Relaxed structures from a DFT study of Pb on Ge's site at the 30° Shockley partial in Ge (Fd-3m)

They can include metastable forms and reference structures, such as a clean host or a free molecule. Learned potentials proposed many of the starting structures, and made any amorphous part.

The defect in the perfect supercell (Ge575Pb, charge +2), relaxed in r2SCAN:
576
Lattice="20.8635 -19.6703 0 20.8635 19.6703 0 0 0 16.0607" pbc="T T T"
Ge 20.865 -17.209 0
Ge 23.182 -16.394 0.002
Ge 16.228 -13.927 0
Ge 23.18 -13.933 0
Ge 18.545 -13.112 0.001
Ge 25.497 -13.117 0.002
Ge 11.592 -10.652 -0.001
Ge 18.545 -10.652 0
Ge 25.495 -10.656 0.001
Ge 13.909 -9.835 0
Ge 20.862 -9.836 0.001
Ge 27.81 -9.84 0.003
Ge 13.91 -7.374 -0.001
Ge 20.86 -7.375 -0.001
Ge 27.782 -7.376 0.018
Ge 9.275 -6.557 0.001
Ge 16.226 -6.557 0
Ge 23.176 -6.558 0.001
Ge 30.088 -6.56 0.023
Ge 9.275 -4.096 0
Ge 16.228 -4.097 -0.001
Ge 23.18 -4.097 -0.001
Ge 37.092 -4.094 0.003
Ge 4.638 -3.279 0.001
Ge 11.592 -3.279 0.001
Ge 18.545 -3.281 0
Ge 25.497 -3.279 0.001
Ge 32.44 -3.235 0.024
Ge 4.639 -0.819 0
Ge 11.593 -0.819 0
Ge 18.548 -0.821 -0.001
Ge 25.5 -0.818 -0.001
Ge 32.445 -0.783 0.017
Ge 39.413 -0.815 0
Ge 0.003 0 0.002
Ge 6.956 -0.002 0.001
Ge 13.91 -0.002 0.001
Ge 20.864 -0.002 0
Ge 27.817 0.001 0.001
Ge 34.774 0.008 0.002
Ge 6.956 2.458 0
Ge 13.912 2.459 0
Ge 20.866 2.459 -0.001
Ge 27.818 2.462 0
Ge 34.774 2.468 0.001
Ge 9.274 3.275 0.002
Ge 16.23 3.273 0
Ge 23.182 3.277 0.001
Ge 30.134 3.284 0.001
Ge 37.092 3.283 0.001
Ge 9.273 5.735 0.001
Ge 16.232 5.733 0
Ge 23.184 5.738 0
Ge 30.136 5.743 -0.001
Ge 11.592 6.555 0.002
Ge 18.548 6.553 0.001
Ge 25.501 6.557 0.001
Ge 32.454 6.558 0
Ge 11.591 9.017 0.003
Ge 18.552 9.014 0.002
Ge 25.503 9.017 0
Ge 13.927 9.792 0.028
Ge 20.868 9.834 0.002
Ge 27.819 9.836 0.001
Ge 20.872 12.295 0
Ge 27.822 12.296 0
Ge 16.274 13.11 0.029
Ge 23.188 13.113 0
Ge 23.185 15.573 0
Ge 18.547 16.392 0.001
Ge 14.002 12.232 0.148
Ge 19.705 -16.392 2.009
Ge 19.704 -13.931 2.008
Ge 26.659 -13.933 2.008
Ge 15.068 -13.111 2.009
Ge 22.02 -13.115 2.009
Ge 15.068 -10.651 2.007
Ge 22.02 -10.655 2.008
Ge 28.975 -10.655 2.008
Ge 10.432 -9.834 2.008
Ge 17.385 -9.835 2.008
Ge 24.335 -9.837 2.01
Ge 10.434 -7.374 2.006
Ge 17.385 -7.375 2.007
Ge 24.323 -7.376 2.014
Ge 31.296 -7.379 2.006
Ge 12.75 -6.557 2.007
Ge 19.701 -6.558 2.008
Ge 26.633 -6.557 2.022
Ge 33.617 -6.56 2.05
Ge 5.799 -4.096 2.007
Ge 12.752 -4.097 2.007
Ge 19.705 -4.099 2.007
Ge 26.656 -4.096 2.009
Ge 33.619 -4.094 2.007
Ge 8.115 -3.279 2.008
Ge 15.068 -3.28 2.008
Ge 22.021 -3.28 2.008
Ge 28.975 -3.278 2.008
Ge 35.935 -3.275 2.012
Ge 1.164 -0.817 2.008
Ge 8.116 -0.819 2.008
Ge 15.07 -0.819 2.007
Ge 22.023 -0.819 2.007
Ge 28.976 -0.815 2.008
Ge 35.933 -0.814 2.007
Ge 3.48 0 2.009
Ge 10.433 -0.003 2.009
Ge 17.388 -0.004 2.008
Ge 24.34 -0.001 2.008
Ge 31.286 0.023 2.021
Ge 38.251 0.001 2.008
Ge 3.479 2.46 2.008
Ge 10.434 2.457 2.008
Ge 17.39 2.456 2.007
Ge 24.342 2.46 2.007
Ge 31.291 2.479 2.014
Ge 38.251 2.462 2.007
Ge 5.797 3.277 2.009
Ge 12.751 3.274 2.009
Ge 19.706 3.275 2.008
Ge 26.658 3.279 2.008
Ge 33.613 3.283 2.01
Ge 12.753 5.734 2.009
Ge 19.708 5.736 2.008
Ge 26.661 5.739 2.007
Ge 33.614 5.743 2.008
Ge 15.079 6.53 2.021
Ge 8.113 6.554 2.009
Ge 22.025 6.555 2.008
Ge 28.976 6.559 2.008
Ge 15.085 8.983 2.027
Ge 22.028 9.016 2.008
Ge 28.979 9.019 2.007
Ge 10.43 9.831 2.012
Ge 17.394 9.83 2.013
Ge 24.344 9.835 2.009
Ge 17.428 12.294 2.027
Ge 24.347 12.295 2.007
Ge 19.735 13.113 2.021
Ge 26.663 13.114 2.008
Ge 19.711 15.574 2.008
Ge 22.027 16.393 2.009
Ge 20.865 -17.21 4.015
Ge 23.182 -16.392 4.016
Ge 16.227 -13.931 4.015
Ge 23.182 -13.932 4.015
Ge 18.544 -13.114 4.016
Ge 25.499 -13.115 4.016
Ge 11.591 -10.651 4.015
Ge 18.543 -10.653 4.015
Ge 25.498 -10.654 4.015
Ge 13.908 -9.834 4.016
Ge 20.86 -9.836 4.016
Ge 27.816 -9.836 4.017
Ge 13.908 -7.374 4.014
Ge 20.855 -7.376 4.018
Ge 27.815 -7.375 4.015
Ge 9.276 -6.557 4.015
Ge 16.224 -6.557 4.015
Ge 23.169 -6.557 4.021
Ge 30.134 -6.558 4.015
Ge 9.275 -4.097 4.015
Ge 16.228 -4.097 4.014
Ge 23.18 -4.097 4.015
Ge 30.137 -4.097 4.014
Ge 37.096 -4.097 4.016
Ge 4.64 -3.278 4.016
Ge 11.592 -3.28 4.016
Ge 18.545 -3.282 4.015
Ge 25.497 -3.278 4.017
Ge 32.454 -3.276 4.015
Ge 4.64 -0.817 4.016
Ge 11.593 -0.82 4.015
Ge 18.548 -0.822 4.013
Ge 25.498 -0.817 4.016
Ge 32.454 -0.814 4.015
Ge 39.412 -0.818 4.015
Ge 0.002 0 4.016
Ge 6.957 -0.001 4.017
Ge 13.91 -0.003 4.016
Ge 20.863 -0.002 4.015
Ge 27.815 0.001 4.017
Ge 34.772 0.002 4.016
Ge 6.957 2.46 4.015
Ge 13.912 2.457 4.016
Ge 20.866 2.458 4.014
Ge 27.818 2.462 4.015
Ge 34.773 2.463 4.015
Ge 9.274 3.277 4.017
Ge 16.233 3.264 4.02
Ge 23.182 3.277 4.015
Ge 30.131 3.288 4.021
Ge 37.09 3.279 4.016
Ge 9.275 5.738 4.015
Ge 16.238 5.721 4.024
Ge 23.185 5.737 4.014
Ge 30.135 5.747 4.017
Ge 11.593 6.553 4.017
Ge 18.551 6.551 4.018
Ge 25.501 6.556 4.015
Ge 32.453 6.559 4.016
Ge 11.595 9.015 4.017
Ge 18.554 9.012 4.018
Ge 25.504 9.017 4.014
Ge 13.914 9.829 4.019
Ge 20.871 9.832 4.018
Ge 27.819 9.837 4.015
Ge 13.915 12.293 4.037
Ge 20.886 12.293 4.024
Ge 27.824 12.297 4.013
Ge 16.235 13.111 4.018
Ge 23.198 13.113 4.021
Ge 23.188 15.574 4.016
Ge 18.549 16.392 4.016
Ge 19.704 -16.392 6.023
Ge 19.704 -13.931 6.022
Ge 26.66 -13.932 6.022
Ge 15.066 -13.113 6.023
Ge 22.022 -13.114 6.023
Ge 15.067 -10.653 6.022
Ge 22.021 -10.654 6.022
Ge 28.978 -10.654 6.022
Ge 10.432 -9.833 6.023
Ge 17.383 -9.835 6.023
Ge 24.338 -9.836 6.023
Ge 10.434 -7.373 6.022
Ge 17.38 -7.375 6.022
Ge 24.337 -7.375 6.022
Ge 31.296 -7.375 6.022
Ge 12.75 -6.557 6.023
Ge 19.695 -6.558 6.023
Ge 26.656 -6.558 6.023
Ge 33.614 -6.557 6.024
Ge 5.8 -4.096 6.023
Ge 12.751 -4.097 6.022
Ge 19.703 -4.098 6.022
Ge 26.658 -4.097 6.022
Ge 33.614 -4.095 6.022
Ge 8.117 -3.278 6.024
Ge 15.068 -3.28 6.023
Ge 22.02 -3.279 6.023
Ge 28.976 -3.279 6.023
Ge 35.933 -3.279 6.023
Ge 1.162 -0.818 6.022
Ge 8.117 -0.818 6.023
Ge 15.07 -0.821 6.023
Ge 22.022 -0.819 6.022
Ge 28.977 -0.818 6.022
Ge 35.933 -0.817 6.022
Ge 3.479 0 6.024
Ge 10.434 -0.001 6.024
Ge 17.39 -0.01 6.024
Ge 24.338 0.001 6.023
Ge 31.294 0.002 6.023
Ge 38.251 0 6.023
Ge 17.394 2.447 6.023
Ge 3.479 2.461 6.022
Ge 10.435 2.459 6.023
Ge 24.341 2.461 6.022
Ge 31.294 2.464 6.022
Ge 38.251 2.461 6.022
Ge 5.797 3.278 6.024
Ge 12.752 3.275 6.024
Ge 19.707 3.273 6.024
Ge 26.657 3.279 6.023
Ge 33.612 3.28 6.023
Ge 12.754 5.735 6.023
Ge 19.712 5.734 6.023
Ge 26.66 5.74 6.022
Ge 33.613 5.741 6.022
Ge 15.073 6.549 6.024
Ge 8.114 6.556 6.024
Ge 22.028 6.553 6.024
Ge 28.974 6.565 6.023
Ge 15.074 9.01 6.023
Ge 22.031 9.014 6.023
Ge 28.977 9.023 6.022
Ge 10.432 9.834 6.024
Ge 17.391 9.832 6.024
Ge 24.347 9.834 6.024
Ge 17.396 12.294 6.022
Ge 24.358 12.294 6.023
Ge 19.714 13.113 6.024
Ge 26.671 13.114 6.024
Ge 19.71 15.574 6.022
Ge 22.027 16.392 6.024
Ge 20.865 -17.21 8.03
Ge 23.182 -16.392 8.031
Ge 16.227 -13.93 8.029
Ge 23.182 -13.932 8.03
Ge 18.544 -13.114 8.03
Ge 25.499 -13.115 8.031
Ge 11.591 -10.651 8.03
Ge 18.544 -10.653 8.029
Ge 25.498 -10.654 8.029
Ge 13.908 -9.834 8.03
Ge 20.86 -9.836 8.03
Ge 27.816 -9.836 8.031
Ge 13.908 -7.374 8.03
Ge 20.855 -7.376 8.026
Ge 27.815 -7.375 8.029
Ge 9.276 -6.557 8.032
Ge 16.224 -6.557 8.031
Ge 23.169 -6.557 8.025
Ge 30.134 -6.558 8.032
Ge 9.275 -4.096 8.03
Ge 16.228 -4.097 8.03
Ge 23.18 -4.097 8.028
Ge 30.137 -4.096 8.03
Ge 37.096 -4.097 8.028
Ge 4.64 -3.278 8.031
Ge 11.592 -3.28 8.031
Ge 18.545 -3.282 8.032
Ge 25.497 -3.277 8.029
Ge 32.454 -3.276 8.032
Ge 4.64 -0.817 8.03
Ge 11.593 -0.82 8.03
Ge 18.548 -0.822 8.032
Ge 25.498 -0.817 8.028
Ge 32.454 -0.813 8.029
Ge 39.412 -0.818 8.03
Ge 0.002 0 8.031
Ge 6.957 0 8.031
Ge 13.91 -0.003 8.031
Ge 20.864 -0.002 8.031
Ge 27.815 0.001 8.029
Ge 34.772 0.002 8.03
Ge 6.957 2.46 8.03
Ge 13.912 2.457 8.03
Ge 20.866 2.458 8.031
Ge 27.818 2.462 8.029
Ge 34.773 2.463 8.029
Ge 9.274 3.277 8.031
Ge 16.233 3.265 8.028
Ge 23.183 3.277 8.032
Ge 30.131 3.289 8.025
Ge 37.09 3.279 8.03
Ge 9.275 5.738 8.03
Ge 16.238 5.722 8.023
Ge 23.185 5.737 8.031
Ge 30.134 5.747 8.027
Ge 11.593 6.554 8.031
Ge 18.551 6.551 8.03
Ge 25.501 6.556 8.032
Ge 32.453 6.56 8.03
Ge 11.595 9.015 8.029
Ge 18.554 9.012 8.028
Ge 25.504 9.017 8.031
Ge 13.913 9.829 8.03
Ge 20.871 9.833 8.03
Ge 27.82 9.837 8.032
Ge 13.915 12.293 8.008
Ge 20.886 12.293 8.021
Ge 27.824 12.297 8.032
Ge 16.235 13.112 8.029
Ge 23.198 13.114 8.027
Ge 23.188 15.574 8.03
Ge 18.549 16.392 8.031
Ge 19.705 -16.392 10.038
Ge 19.704 -13.931 10.037
Ge 26.659 -13.933 10.037
Ge 15.068 -13.111 10.037
Ge 22.021 -13.115 10.038
Ge 15.068 -10.651 10.037
Ge 22.02 -10.655 10.036
Ge 28.975 -10.655 10.037
Ge 10.432 -9.834 10.039
Ge 17.385 -9.835 10.038
Ge 24.335 -9.837 10.037
Ge 10.434 -7.374 10.039
Ge 17.385 -7.374 10.037
Ge 24.323 -7.376 10.03
Ge 31.296 -7.379 10.039
Ge 12.75 -6.557 10.039
Ge 19.701 -6.558 10.038
Ge 26.633 -6.557 10.025
Ge 33.617 -6.559 9.998
Ge 5.799 -4.096 10.038
Ge 12.752 -4.096 10.038
Ge 19.705 -4.099 10.038
Ge 26.656 -4.096 10.035
Ge 33.619 -4.093 10.038
Ge 8.116 -3.279 10.039
Ge 15.068 -3.28 10.039
Ge 22.021 -3.28 10.038
Ge 28.975 -3.278 10.038
Ge 35.935 -3.275 10.035
Ge 1.164 -0.817 10.037
Ge 8.116 -0.819 10.038
Ge 15.07 -0.819 10.038
Ge 22.024 -0.819 10.037
Ge 28.976 -0.815 10.036
Ge 35.933 -0.813 10.037
Ge 3.481 0 10.038
Ge 10.433 -0.003 10.039
Ge 17.388 -0.004 10.039
Ge 24.34 -0.001 10.038
Ge 31.286 0.024 10.025
Ge 38.251 0.001 10.038
Ge 3.48 2.461 10.037
Ge 10.434 2.458 10.037
Ge 17.39 2.456 10.038
Ge 24.342 2.46 10.038
Ge 31.291 2.479 10.03
Ge 38.251 2.462 10.037
Ge 5.797 3.277 10.039
Ge 12.751 3.274 10.039
Ge 19.706 3.276 10.039
Ge 26.659 3.279 10.038
Ge 33.612 3.284 10.036
Ge 12.753 5.734 10.037
Ge 19.708 5.736 10.038
Ge 26.661 5.739 10.038
Ge 33.614 5.744 10.036
Ge 15.078 6.531 10.028
Ge 8.113 6.554 10.039
Ge 22.025 6.555 10.039
Ge 28.977 6.559 10.038
Ge 15.084 8.984 10.02
Ge 22.028 9.016 10.038
Ge 28.979 9.019 10.038
Ge 10.43 9.831 10.036
Ge 17.394 9.83 10.035
Ge 24.344 9.835 10.039
Ge 17.427 12.294 10.018
Ge 24.347 12.295 10.038
Ge 19.735 13.113 10.027
Ge 26.663 13.114 10.04
Ge 19.711 15.575 10.036
Ge 22.027 16.393 10.038
Ge 14.001 12.233 11.898
Ge 20.865 -17.209 12.044
Ge 23.182 -16.393 12.046
Ge 16.228 -13.927 12.044
Ge 23.18 -13.933 12.044
Ge 18.546 -13.112 12.046
Ge 25.497 -13.117 12.045
Ge 11.592 -10.651 12.045
Ge 18.545 -10.652 12.044
Ge 25.495 -10.656 12.043
Ge 13.909 -9.835 12.046
Ge 20.862 -9.836 12.046
Ge 27.811 -9.839 12.045
Ge 13.91 -7.374 12.045
Ge 20.86 -7.375 12.045
Ge 27.782 -7.376 12.026
Ge 9.275 -6.557 12.046
Ge 16.226 -6.557 12.046
Ge 23.176 -6.558 12.045
Ge 30.088 -6.56 12.024
Ge 9.275 -4.096 12.046
Ge 16.228 -4.097 12.045
Ge 23.18 -4.097 12.044
Ge 30.134 -4.094 12.047
Ge 37.092 -4.094 12.041
Ge 4.639 -3.279 12.047
Ge 11.592 -3.279 12.046
Ge 18.545 -3.281 12.046
Ge 25.497 -3.279 12.045
Ge 32.44 -3.233 12.023
Ge 4.639 -0.819 12.045
Ge 11.593 -0.819 12.046
Ge 18.548 -0.821 12.045
Ge 25.5 -0.818 12.045
Ge 32.444 -0.782 12.026
Ge 39.413 -0.815 12.044
Ge 0.003 0 12.045
Ge 6.956 -0.002 12.046
Ge 13.91 -0.002 12.047
Ge 20.864 -0.002 12.046
Ge 27.817 0.001 12.045
Ge 34.774 0.008 12.044
Ge 6.956 2.458 12.045
Ge 13.912 2.459 12.046
Ge 20.866 2.459 12.045
Ge 27.818 2.462 12.045
Ge 34.774 2.468 12.043
Ge 9.274 3.275 12.046
Ge 16.23 3.273 12.047
Ge 23.182 3.277 12.046
Ge 30.134 3.284 12.045
Ge 37.092 3.283 12.045
Ge 9.273 5.735 12.045
Ge 16.232 5.733 12.046
Ge 23.184 5.738 12.045
Ge 30.136 5.743 12.045
Ge 11.591 6.554 12.046
Ge 18.548 6.553 12.046
Ge 25.501 6.557 12.046
Ge 32.454 6.558 12.046
Ge 11.59 9.017 12.043
Ge 18.552 9.014 12.043
Ge 25.503 9.017 12.046
Ge 13.926 9.794 12.022
Ge 20.868 9.834 12.046
Ge 27.819 9.836 12.046
Ge 20.872 12.295 12.045
Ge 27.822 12.296 12.046
Ge 16.274 13.11 12.019
Ge 23.188 13.113 12.047
Ge 23.185 15.573 12.045
Ge 18.548 16.392 12.046
Ge 19.712 -16.383 14.054
Ge 19.708 -13.924 14.052
Ge 26.648 -13.946 14.053
Ge 15.068 -13.112 14.053
Ge 22.025 -13.111 14.054
Ge 15.068 -10.652 14.052
Ge 22.023 -10.651 14.052
Ge 28.953 -10.685 14.053
Ge 10.432 -9.834 14.054
Ge 17.385 -9.835 14.054
Ge 24.339 -9.835 14.054
Ge 10.434 -7.374 14.053
Ge 17.385 -7.375 14.052
Ge 24.335 -7.374 14.052
Ge 31.124 -7.435 14.053
Ge 12.75 -6.557 14.054
Ge 19.701 -6.558 14.054
Ge 26.65 -6.558 14.054
Pb 33.615 -6.556 14.056
Ge 5.799 -4.096 14.053
Ge 12.752 -4.097 14.053
Ge 19.705 -4.098 14.052
Ge 26.656 -4.097 14.052
Ge 33.615 -3.907 14.052
Ge 8.115 -3.279 14.054
Ge 15.069 -3.28 14.054
Ge 22.021 -3.279 14.053
Ge 28.972 -3.275 14.053
Ge 35.96 -3.233 14.054
Ge 1.16 -0.82 14.053
Ge 8.116 -0.818 14.053
Ge 15.07 -0.819 14.053
Ge 22.024 -0.819 14.053
Ge 28.977 -0.814 14.052
Ge 35.956 -0.782 14.052
Ge 3.477 -0.005 14.054
Ge 10.433 -0.001 14.054
Ge 17.388 -0.004 14.054
Ge 24.34 -0.001 14.054
Ge 31.293 0.008 14.053
Ge 38.268 0.023 14.054
Ge 3.474 2.454 14.053
Ge 10.434 2.459 14.053
Ge 17.39 2.456 14.053
Ge 24.342 2.46 14.053
Ge 31.294 2.468 14.052
Ge 38.26 2.479 14.052
Ge 5.79 3.267 14.054
Ge 12.751 3.277 14.054
Ge 19.706 3.276 14.054
Ge 26.659 3.279 14.054
Ge 33.613 3.281 14.053
Ge 12.752 5.738 14.053
Ge 19.708 5.737 14.053
Ge 26.66 5.739 14.053
Ge 33.614 5.742 14.052
Ge 8.099 6.532 14.054
Ge 15.071 6.553 14.054
Ge 22.025 6.556 14.054
Ge 28.976 6.56 14.054
Ge 15.076 9.015 14.054
Ge 22.027 9.016 14.053
Ge 28.979 9.019 14.053
Ge 10.399 9.794 14.054
Ge 17.394 9.83 14.054
Ge 24.343 9.835 14.054
Ge 17.392 12.29 14.053
Ge 24.348 12.295 14.053
Ge 19.708 13.112 14.054
Ge 26.663 13.114 14.054
Ge 19.707 15.573 14.053
Ge 22.024 16.39 14.054
Ge 30.134 -4.095 16.057
